MgY2S3 (space group I4/mmm, No. 139)
functional: r²SCAN+SOC
remark: doubtful: it includes the strain energy of another functional's geometry
formation energy: -2.1 eV/atom

YScTa2Ir4Sb2P2 (space group Pm, No. 6)
functional: TPSS
remark: doubtful: it includes the strain energy of another functional's geometry
formation energy: -0.6 eV/atom

Pt8Ag (space group P-31m, No. 162)
functional: PET-OMAD-S (machine-learned potential)
formation energy: 0.0 eV/atom

CaCuAs (space group P-6m2, No. 187)
functional: PBEsol
formation energy: -0.8 eV/atom

NbCrTe5 (space group P21/m)
functional: PBEsol
formation energy: -0.3 eV/atom

Ag10AlCd (space group C2/m)
functional: PBEsol
formation energy: -0.1 eV/atom

CsRbScAgF6 (space group R3, No. 146)
functional: PBEsol
formation energy: -2.9 eV/atom

Zr4N5 (space group I4/m, No. 87)
functional: MACE-MPA-0 (machine-learned potential)
formation energy: -1.6 eV/atom

Ni6CuAl5 (space group Immm, No. 71)
functional: r2SCAN
remark: doubtful: it includes the strain energy of another functional's geometry
formation energy: -0.6 eV/atom

CaCdCu4O6 (space group Pmm2, No. 25)
functional: SevenNet-0 (machine-learned potential)
formation energy: -1.1 eV/atom

NbMoRuC (space group P-6m2, No. 187)
functional: HSE06
remark: doubtful: it includes the strain energy of another functional's geometry
formation energy: -0.2 eV/atom

Hf2Ta3Si4 (space group P2_1/c, No. 14)
functional: PBEsol
formation energy: -0.8 eV/atom

ordered PbS0.5Se0.5 (space group Pmn2_1, No. 31)
functional: MACE-MPA-0 (machine-learned potential)
formation energy: -0.6 eV/atom

TaMo4Se10 (space group P1)
functional: rev-vdW-DF2
remark: doubtful: it includes the strain energy of another functional's geometry
formation energy: -0.7 eV/atom

SrPbHf2O6 (space group Cm, No. 8)
functional: HSE06
formation energy: -3.0 eV/atom

Cr12IrRh3 (space group Fm-3)
functional: SevenNet-l3i5 (machine-learned potential)
formation energy: 0.0 eV/atom

VCoNi2Si5 (space group Imm2, No. 44)
functional: r2SCAN
formation energy: -0.4 eV/atom

HfSn2S6 (space group C2/m, No. 12)
functional: PET-MAD-S 1.6+D3(BJ) (machine-learned potential)
formation energy: -1.0 eV/atom

Nb2V3Al (space group R-3m, No. 166)
functional: SCAN
remark: doubtful: it includes the strain energy of another functional's geometry
formation energy: -0.2 eV/atom

Pt5PdTe12 (space group C2/m, No. 12)
functional: r²SCAN+D3(BJ)
formation energy: -0.4 eV/atom

CoRh3As4S4 (space group R3, No. 146)
functional: r2SCAN
formation energy: -0.7 eV/atom

Cd4LaLi (space group Pmma, No. 51)
functional: vdW-DF2
remark: doubtful: it includes the strain energy of another functional's geometry
formation energy: -0.2 eV/atom

ScPd4Au5 (space group P-1, No. 2)
functional: PBEsol
formation energy: -0.4 eV/atom

Ta3In2Se6 (space group R32, No. 155)
functional: PET-OMat-S (machine-learned potential)
formation energy: -0.7 eV/atom

Sc2BiO (space group P4/nmm, No. 129)
functional: LDA
remark: doubtful: it includes the strain energy of another functional's geometry
formation energy: -2.1 eV/atom

Ni3Au2In2 (space group R-3m, No. 166)
functional: r2SCAN
formation energy: -0.1 eV/atom

Zr3PtCu2Al3 (space group P-62m, No. 189)
functional: PBEsol
formation energy: -0.7 eV/atom

Cu2VSe2S2 (space group Cmm2, No. 35)
functional: LDA
remark: doubtful: it includes the strain energy of another functional's geometry
formation energy: -0.5 eV/atom

Cs2K2Na4Te3Se (space group Pm)
functional: MACE-MPA-0 (machine-learned potential)
formation energy: -1.0 eV/atom

Sc3Rh2 (space group P-3m1, No. 164)
functional: OFR2
remark: doubtful: it includes the strain energy of another functional's geometry
formation energy: -0.8 eV/atom

Sc5Sb3S (space group P6_3/mcm, No. 193)
functional: MS0
remark: doubtful: it includes the strain energy of another functional's geometry
formation energy: -1.2 eV/atom

Ni7GaAs2 (space group I4/mmm)
functional: BEEF-vdW
remark: doubtful: it includes the strain energy of another functional's geometry
formation energy: -0.2 eV/atom